monoclinic AgCdAlTe3 [No. 8] was studied in r2SCAN+rVV10, where its ρ equals 5.50 g cm⁻³, its formation energy ΔEcp relative to the most competing phases equals 20 meV/atom and its cohesive energy Ec equals 3.04 eV/atom.
Within r2SCAN+U, Ca2VO3 [P-3m1] is found to have a ρ of 4.03 g cm⁻³ and a formation energy ΔEcp relative to the most competing phases of 27 meV/atom.
γ-Fe was studied in r2SCAN meta-GGA, where its ρ equals 7.64 g cm⁻³, its formation energy ΔEcp relative to the most competing phases equals 102 meV/atom, its cohesive energy Ec equals 4.56 eV/atom and its DOS at the Fermi level equals 0.76 per eV per atom. When it is measured, the density is 7.65 g/cm³ (γ, fcc, high-temperature phase) and the cohesive energy is 95.2 kcal/mol (γ, standard sublimation enthalpy).
rhombohedral Sc2CuS [No. 166] was studied in r2SCAN meta-GGA, where its ρ equals 4.21 g cm⁻³, its formation energy ΔEcp relative to the most competing phases equals 130 meV/atom, its cohesive energy Ec equals 4.78 eV/atom and its DOS at the Fermi level equals 0.59 per eV per atom.
trigonal Ni2Rh7 [No. 162] was studied in r2SCAN meta-GGA, where its ρ equals 11.71 g cm⁻³, its formation energy ΔEcp relative to the most competing phases equals 37 meV/atom, its cohesive energy Ec equals 5.23 eV/atom and its DOS at the Fermi level equals 1.21 per eV per atom.
MnFe5 [P4/mmm] was studied in r2SCAN meta-GGA, where its ρ equals 7.72 g cm⁻³, its formation energy ΔEcp relative to the most competing phases equals 56 meV/atom, its cohesive energy Ec equals 4.37 eV/atom and its DOS at the Fermi level equals 0.80 per eV per atom.
rock-salt RbBr was studied in r2SCAN meta-GGA, where its ρ equals 3.31 g cm⁻³, its formation energy ΔEcp relative to the most competing phases equals -310 meV/atom and its cohesive energy Ec equals 3.03 eV/atom. Experimentally, it has a density of 3.35 g/cm³ (single crystal, 300 K) and a cohesive energy of 584 kJ/mol (heats of formation).
ZrCu2P2 [P-3m1] was studied in r2SCAN meta-GGA, where its ρ equals 6.04 g cm⁻³, its formation energy ΔEcp relative to the most competing phases equals -79 meV/atom, its cohesive energy Ec equals 4.83 eV/atom and its DOS at the Fermi level equals 0.11 per eV per atom.
monoclinic NaSbI4 [No. 13] was studied in r2SCAN+rVV10, where its ρ equals 4.62 g cm⁻³ and its cohesive energy Ec equals 2.36 eV/atom.
tetragonal YFe8Ga4 [No. 139] was studied in r2SCAN meta-GGA, where its ρ equals 7.41 g cm⁻³, its formation energy ΔEcp relative to the most competing phases equals 112 meV/atom, its cohesive energy Ec equals 4.21 eV/atom and its DOS at the Fermi level equals 0.54 per eV per atom.
Within r2SCAN meta-GGA, V6Mo5Rh [Immm] is found to have a ρ of 8.70 g cm⁻³, a formation energy ΔEcp relative to the most competing phases of -4 meV/atom, a cohesive energy Ec of 5.35 eV/atom and a DOS at the Fermi level of 0.54 per eV per atom.
PbFCl-type BaBrF was studied in r2SCAN meta-GGA, where its ρ equals 5.13 g cm⁻³, its formation energy ΔEcp relative to the most competing phases equals -66 meV/atom and its cohesive energy Ec equals 4.86 eV/atom. Experiment gives BaBrF (P4/nmm) a density of 4.96 g/cm³ (tetragonal).
Within r2SCAN meta-GGA, tetragonal Hf3GeO8 [No. 121] is found to have a ρ of 9.43 g cm⁻³, a formation energy ΔEcp relative to the most competing phases of 12 meV/atom and a cohesive energy Ec of 7.11 eV/atom.
triclinic CrVS3 [No. 2] was studied in r2SCAN meta-GGA, where its ρ equals 3.83 g cm⁻³, its formation energy ΔEcp relative to the most competing phases equals 38 meV/atom, its cohesive energy Ec equals 4.51 eV/atom and its DOS at the Fermi level equals 0.08 per eV per atom.
tetragonal BaCdPF [No. 129] was studied in r2SCAN meta-GGA, where its ρ equals 5.53 g cm⁻³, its formation energy ΔEcp relative to the most competing phases equals -8 meV/atom and its cohesive energy Ec equals 3.89 eV/atom.
Ti3TaGe2C2 [P3m1] was studied in r2SCAN meta-GGA, where its ρ equals 7.61 g cm⁻³, its formation energy ΔEcp relative to the most competing phases equals 6 meV/atom, its cohesive energy Ec equals 6.43 eV/atom and its DOS at the Fermi level equals 0.40 per eV per atom.
Within r2SCAN meta-GGA, orthorhombic Ti5Sb [No. 65] is found to have a ρ of 5.61 g cm⁻³, a formation energy ΔEcp relative to the most competing phases of 29 meV/atom, a cohesive energy Ec of 4.59 eV/atom and a DOS at the Fermi level of 0.89 per eV per atom.
trigonal GaSiO3 [No. 162] was studied in r2SCAN meta-GGA, where its ρ equals 4.24 g cm⁻³, its formation energy ΔEcp relative to the most competing phases equals 59 meV/atom and its cohesive energy Ec equals 5.67 eV/atom.
Within r2SCAN meta-GGA, orthorhombic Ca3Cd [No. 62] (without spin polarization) is found to have a ρ of 2.64 g cm⁻³, a cohesive energy Ec of 2.02 eV/atom and a DOS at the Fermi level of 0.955 per eV per atom.
Within r2SCAN meta-GGA, cubic K3SbS4 [No. 217] is found to have a ρ of 2.62 g cm⁻³, a formation energy ΔEcp relative to the most competing phases of 7 meV/atom and a cohesive energy Ec of 3.18 eV/atom.
orthorhombic Nb2Mn9Ge8 [No. 62] was studied in r2SCAN meta-GGA, where its ρ equals 7.53 g cm⁻³, its formation energy ΔEcp relative to the most competing phases equals 7 meV/atom, its cohesive energy Ec equals 4.08 eV/atom and its DOS at the Fermi level equals 0.46 per eV per atom.
Within r2SCAN meta-GGA, perovskite CsCaH3 is found to have a ρ of 3.00 g cm⁻³, a formation energy ΔEcp relative to the most competing phases of 6 meV/atom and a cohesive energy Ec of 2.46 eV/atom.
monoclinic C6H3O4N2Cl [No. 15] was studied in r2SCAN+rVV10, where its ρ equals 1.86 g cm⁻³, its formation energy ΔEcp relative to the most competing phases equals 630 meV/atom and its cohesive energy Ec equals 4.82 eV/atom.
CeZnSn [P63/mmc] was studied in r2SCAN meta-GGA, where its ρ equals 7.03 g cm⁻³, its formation energy ΔEcp relative to the most competing phases equals -85 meV/atom, its cohesive energy Ec equals 3.60 eV/atom and its DOS at the Fermi level equals 0.12 per eV per atom.
Within r2SCAN meta-GGA, tetragonal MnPd15Sn4 [No. 123] is found to have a ρ of 11.17 g cm⁻³, a formation energy ΔEcp relative to the most competing phases of 9 meV/atom, a cohesive energy Ec of 4.35 eV/atom and a DOS at the Fermi level of 0.43 per eV per atom.
Within r2SCAN meta-GGA, orthorhombic Ni8GeSi2 [No. 71] is found to have a ρ of 8.18 g cm⁻³, a formation energy ΔEcp relative to the most competing phases of 32 meV/atom, a cohesive energy Ec of 4.95 eV/atom and a DOS at the Fermi level of 0.42 per eV per atom.
Within r2SCAN+rVV10, MgHgSeS [R3m] is found to have a ρ of 5.44 g cm⁻³, a formation energy ΔEcp relative to the most competing phases of 99 meV/atom and a cohesive energy Ec of 2.96 eV/atom.
KFeH4P4O14 [P-1] was studied in r2SCAN+U+rVV10, where its ρ equals 2.76 g cm⁻³ and its formation energy ΔEcp relative to the most competing phases equals -14 meV/atom.
hexagonal InAlO3 [No. 194] was studied in r2SCAN meta-GGA, where its ρ equals 5.80 g cm⁻³, its formation energy ΔEcp relative to the most competing phases equals 33 meV/atom and its cohesive energy Ec equals 5.44 eV/atom.
Within BEEF-vdW, Heusler Cu2HfAl [Fm-3m] is found to have a ρ of 9.12 g cm⁻³, a formation energy ΔEcp relative to the most competing phases of 0 meV/atom and a DOS at the Fermi level of 0.32 per eV per atom.
tetragonal Tc3P [No. 121] was studied in r2SCAN meta-GGA, where its ρ equals 9.95 g cm⁻³, its formation energy ΔEcp relative to the most competing phases equals -25 meV/atom, its cohesive energy Ec equals 5.92 eV/atom and its DOS at the Fermi level equals 0.64 per eV per atom.
SiTe [Fm-3m] was studied in r2SCAN+rVV10, where its ρ equals 5.42 g cm⁻³, its formation energy ΔEcp relative to the most competing phases equals 333 meV/atom, its cohesive energy Ec equals 3.41 eV/atom and its DOS at the Fermi level equals 0.21 per eV per atom.